Simulation summary

| formula | space group | method | result |
|---|---|---|---|
| MoNb4SiSn2 | I4/mcm | DFT-r2SCAN | Bader partial charge averaged over Nb sites 0.72 e; Bader partial charge averaged over Mo sites 0.00 e; Bader partial charge averaged over Sn sites -0.87 e; Bader partial charge averaged over Si sites -1.13 e |
| Co3Cr2Ni3 | Pmmm | DFT-r2SCAN | wavelength of the reflectance dip 430 nm; reflectivity at the dip 64 % |
| C12H12CuN12 | C2/c | DFT-HSE06 | computed smallest direct gap 2.71 eV |
| RhSn2Y2 | C2/m | DFT-r2SCAN | bulk modulus B 87 GPa |
| ordered Cd0.5Zn0.5O | Cm | r²SCAN shifted to the HSE06 gap | computed blueshift of the absorption onset from the bandgap 0.25 eV; lowest photon energy with direct absorption coefficient α_dir ≥ 10 μm⁻¹ 2.40 eV; direct optical absorption coefficient α at λ = 589 nm 8.1 per μm; theoretical maximum power conversion efficiency of a 0.5 μm thick solar cell from direct absorption 26.7 % |
| AcBr2HO | P21/m | r²SCAN+rVV10 | E_above_hull 35 meV/atom; cohesive energy of the solid 4.69 eV per atom; volumetric mass density 6.04 g/cm^3; formation energy with SOC -2.285 eV per atom |
| Na2EuIO6 | P21/c | DFT-r2SCAN | shortest I–O distance 1.88 angstrom; shortest Eu–O distance 2.26 angstrom; shortest Na–O distance 2.38 angstrom |
| AsGaY2 | Cmcm | DFT-r2SCAN | ε″ (interband, 0.5 eV) 15; ε″ (interband, 0.75 eV) 8.2; ε″ (interband, 1 eV) 11; ε″ (interband, 1.25 eV) 8.6; ε″ (interband, 1.5 eV) 9.6; ε″ (interband, 2 eV) 13 |
| Sr2CoCuSn4 | Amm2 | DFT-r2SCAN | bulk modulus B 55 GPa |
| CuZn7 | Fm-3m | DFT-r2SCAN | volume-normalised absorption cross-section of a small spherical particle in water over 400–700 nm 7.1 μm²/μm³; volume-normalised absorption cross-section of a small spherical particle in water over 700–1350 nm 1.1 μm²/μm³ |
| RuScZn2 | I4/mmm | DFT-r2SCAN | bulk modulus B 137 GPa |
| As2Hf6V | P-62m | DFT-r2SCAN | formation energy per atom -0.56 eV per atom |